DFT results

Ba2PtHfO6 in Fm-3m
functional: DFT-r2SCAN
electron effective mass: 0.52 m_0

CuSnAsSe3 in P2_1/m
functional: DFT-HSE06
calculated smallest direct band-gap energy Eg,dir: 0.84 eV
calculated band gap including spin-orbit coupling: 0.75 eV
calculated minimum direct band gap with spin-orbit coupling: 0.81 eV

LaSe2 in P4bm
functional: r²SCAN+rVV10
E_hull: 0.0 meV per atom
cohesion energy: 5.25 eV per atom
mass per unit volume: 6.34 g/cm^3

NaFe(SeO3)2 in Pnma
functional: r²SCAN+U
electron effective mass along b: 3.1 m_0
me* along c: 16 m_0

RhSnS in P2_1/c
functional: DFT-HSE06
calculated band gap: 0.55 eV

BaPd4P2 in P4_2/mnm
functional: DFT-r2SCAN
real dielectric function ε1(633 nm): -0.93
dielectric loss factor ε″ at 633 nm wavelength: 11

Mn3Pd12Ga in P4/mmm
functional: DFT-r2SCAN
mean atomic volume: 14.8 Å³/atom

SrYPd2Al4 in Amm2
functional: DFT-r2SCAN
shortest Pd–Al bond length: 2.53 Å
shortest Sr–Pd bond length: 2.96 Å
shortest Y–Pd bond length: 2.96 Å